r²SCAN+rVV10 run on Nb₂Se(001) [C2/m]/NaLuS₂(10-14) [R-3m] finished: shortest film–substrate distance = 2.66 Å, interfacial dipole = 0.06 eV
r²SCAN+rVV10 run on P63/mmc La(0001) on C2/c MgGeO3(11-1) finished: shortest film–substrate distance = 2.34 Å, interfacial dipole = -0.84 eV
r²SCAN+rVV10 run on Bi(01-12) [R-3m]/Li₂PdO₂(011) [Immm] finished: shortest film–substrate distance = 3.02 Å, interfacial dipole = 0.90 eV
r²SCAN+rVV10 run on ScAl₃(100) [Pm-3m]/ZrO₂(111) [P2₁/c] finished: shortest film–substrate distance = 1.94 Å, interfacial dipole = 0.07 eV